amorphous InGaZnO4 (cooled at 3 K/ps), In atom (bonded to 5 O; 3.69 Å from the defect) at an O vacancy (charge +2; the missing O was bonded to 1 In, 1 Ga and 2 Zn; nearest metals Ga at 1.9 Å, In at 2.1 Å, Zn at 2.5 Å, Zn at 2.5 Å and In at 3.7 Å) by r²SCAN (remark: not checked against measurements; a learned potential made the glass; without the cell's charged background, about 0.2 eV higher per unit of positive charge; with the core hole its sign may differ) -> initial-state In 1s core-level binding energy shift relative to the In average in the defect-free film -0.01 eV, initial-state indium 1s core-electron binding energy minus that of the same atom without the defect -0.04 eV
amorphous SiO<sub>2</sub> with 4.1 OH/nm², (tert-butyl)(dimethylamino)dimethylsilane adsorbed, surface cell area 1.45 nm² by r2SCAN+rVV10 (remark: one patch of a glass that a learned potential made; the slab has a lower form) -> difference in cell dipole moment, after minus before adsorption (positive if its positive end points outward) 0.21 e Å, zero-point vibrational energy correction to E<sub>ads</sub> 0.06 eV, harmonic ΔS of adsorption at 250 °C and 1 bar -217 J/(mol K)